Calculated properties

When VMoS2Se2 (P3m1) (+0.75% (0001) biaxial strain) is calculated with PBE+D3(BJ), the strain perpendicular to the (0001) plane is -0.327 %.
When Sb2TeSe (P3m1) (+1% (0001) biaxial strain) is calculated with PBE+D3(BJ), the strain perpendicular to the (0001) plane is -1.139 %.
When CdI2-type iron diiodide (+3% (0001) biaxial strain) is calculated with rev-vdW-DF2, the strain perpendicular to the (0001) plane is -1.945 %.
We ran DFT-PBEsol on HfZr2Ti2N5 (R3m) (-1.5% (0001) biaxial strain) and found that its strain perpendicular to the (0001) plane is 1.183 %.
We ran DFT-r2SCAN on CaHgOS (P63mc) (+1.6% (0001) biaxial strain) and found that its strain perpendicular to the (0001) plane is -1.446 %.
We ran DFT-PBE on Ge2Sn (P3m1) (-1.5% (0001) biaxial strain) and found that its strain perpendicular to the (0001) plane is 0.756 %.
When ReO3 (P6322) (-1.5% biaxial strain in the (0001) plane) is calculated with DFT-PBEsol, the strain perpendicular to the (0001) plane is 1.089 %.
We ran DFT-PBE on GeSi9 (R3m) (-0.75% biaxial strain in the (0001) plane) and found that its strain perpendicular to the (0001) plane is 0.299 %.